CsLiSO4 (space group P21/c) | DFT (r2SCAN) | nearest-neighbour bond length d(S–O) 1.47 angstrom | nearest-neighbour bond length d(Li–O) 1.90 angstrom | nearest-neighbour bond length d(Cs–O) 3.08 angstrom
ZrPdAg (space group P63/mmc) | DFT (r2SCAN) | nearest-neighbour bond length d(Zr–Pd) 2.74 angstrom | NN Ag–Ag separation 2.78 angstrom
SnCa₂O₄ (space group P4₂/ncm, #138) | DFT (r2SCAN) | nearest-neighbour bond length d(Sn–O) 2.02 angstrom | nearest-neighbour bond length d(Ca–O) 2.22 angstrom
AuRuY₂ (space group P4/mmm, #123) | DFT (r2SCAN) | nearest-neighbour bond length d(Y–Au) 3.02 angstrom | nearest-neighbour bond length d(Y–Ru) 3.02 angstrom
Zn₃LaCa₂ (space group Cmmm, #65) | DFT (r2SCAN) | nearest-neighbour bond length d(La–Zn) 3.16 angstrom | nearest-neighbour bond length d(Ca–Zn) 3.18 angstrom
SnIn₃Mg (space group P2₁/c, #14) | DFT (r2SCAN) | nearest-neighbour bond length d(Mg–Sn) 2.98 angstrom | NN In–In separation 3.03 angstrom
Pt₈Rh₂Zr (space group C2/m, #12) | DFT (r2SCAN) | nearest-neighbour bond length d(Rh–Pt) 2.73 angstrom | NN Pt–Pt separation 2.74 angstrom | nearest-neighbour bond length d(Zr–Pt) 2.78 angstrom
UMgCsSe₃ (space group P2₁/m, #11) | r2SCAN+rVV10 | nearest-neighbour bond length d(Mg–Se) 2.51 angstrom | nearest-neighbour bond length d(U–Se) 2.90 angstrom | nearest-neighbour bond length d(Cs–Se) 3.62 angstrom